Simulation summary

thallium lead iodide (TlPbI₃) [I4/mcm] was studied in PET-OMat-S (machine-learned potential) (remark: without LO-TO splitting), where its ω_max(Γ) equals 113 cm-1.